Calculated properties

Within ωB97X-D3(BJ), gaseous GeH3Cl⁺ (doublet, cation of: chlorogermane) is found to have a length of the shortest bond between central Ge and ligand H of 1.513 Å, a longest centre–ligand distance r_max(Ge–H) of 1.628 Å, a germanium–chlorine distance of 2.170 Å, a smallest ∠(Cl–Ge–H) of 71 °, a maximum Cl–Ge–H valence angle of 111 ° and a smallest H–Ge–H bond angle of 112 °.